DFT results

* a 6-atom Bi cluster on Ta(110), lowest form found, unreacted with the surface: PBEsol (remark: the same calculation in r2SCAN+rVV10 missed its lab check; a larger cell may hold a lower, longer shape) binding energy per atom relative to isolated adatoms (positive = bound) 0.05 eV, energy cost of splitting off one atom as an isolated adatom -0.05 eV, mean adsorption energy per atom relative to free atoms (positive = exothermic) 4.46 eV, fragmentation energy into adsorbed clusters of 4 and 2 atoms -0.17 eV, fragmentation energy into adsorbed clusters of 3 and 3 atoms -0.21 eV
* CO2 adsorbed on Al-terminated γ-TiAl(110): rev-vdW-DF2 (remark: this method missed its lab check) energy of adsorption (negative = exothermic) -1.19 eV, ΔE_form with H2O, CH4 and H2 gases as the energy reference 0.80 eV